DFT results

PET-MAD-S 1.6 (machine-learned potential) gives a (100) slab of Zr2Ti2NbN5 (C2/m, monoclinic) (18.2 Å film) a surface energy γ of 2.77 J/m2.

r2SCAN predicts that BaSrHfTiO6 (Pmmm, orthorhombic) has a volume per atom of 13.3 Å3/atom.

PBE predicts that Cd3ZnSeS3 (Pmm2, orthorhombic) has an average nearest-neighbor distance around S (CN = 4) of 2.533 Å.

HSE06@PBE gives a 2D sheet of InGaSeTe (R3m, rhombohedral) (1 layer) (remark: doubtful) a valence band maximum below the vacuum level of 5.24 eV.

r2SCAN gives CsGeCl3 (P21/m, monoclinic) a heat of formation of -1.52 eV/atom.

LDA predicts that Te substituting for As in Ba3NAs (Pm-3m) (25% Te) has a calculated gap between the highest occupied and lowest unoccupied levels of 0.000 eV.

LDA gives a (0001) slab of SnGe (P-6m2, hexagonal) (21.6 Å film, hydrogen-capped) a WF of 4.17 eV.

r2SCAN predicts that Pr2SnGe2 (P4/mbm, tetragonal) has a volume per atom of 25.6 Å3/atom.

GFN1-xTB (tight binding) predicts that C3GeSi6 (Cm, monoclinic) has a D(E) averaged from about 0.4 eV below to about 0.4 eV above EF of 0.236 states/eV per atom.

PBE gives a neutral Ga vacancy (site 1 of 3) in InGa3AlN5 (Cm) (30-atom cell, from the pure elements) a defect formation enthalpy ΔHf of 6.92 eV.

LDA predicts that Ta3CN2 (Cm, monoclinic) has a D(E) averaged from about 0.4 eV below to about 0.4 eV above EF of 0.224 states/eV per atom.

PBE predicts that a (11-20) slab of GaAlB2N4 (P3m1, trigonal) (7.2 Å film) has a CBM depth below vacuum of 2.90 eV.

RPBE gives Hf substituting for Bi in BiRuO3 (R3c) (1 in 6) (remark: doubtful: it includes the strain energy of another functional's geometry) an energy of substitution of -5.38 eV.

SevenNet-0 (machine-learned potential) gives CrMoN2 (P3m1, trigonal) a heat of formation of -0.42 eV/atom.

PBEsol predicts that a (001) slab of TiSe (Pnma, orthorhombic) (12.3 Å film) has a mean NN distance of 2.504 Å, a film thickness measured between the outermost atomic centers of 11.25 Å and a minimum interatomic distance of 2.441 Å.

PBEsol predicts that AgAlAs2P2 (C2, monoclinic) has a calculated largest gap near EF of 0.896 eV and a calculated gap between the highest occupied and lowest unoccupied levels of 0.896 eV.